Simulation summary

crystal; symmetry; system; theory; remark; result
BiSb3Se6; -; two-dimensional structure; RPBE; -; enthalpy of formation -0.26 eV/atom
orthorhombic RuW2NbO8; Cmmm; uniaxial [001] strain of +4.5%, laterally clamped; PBEsol; doubtful; average DOS within approximately ±0.4 eV of the Fermi level 0.344 states/eV per atom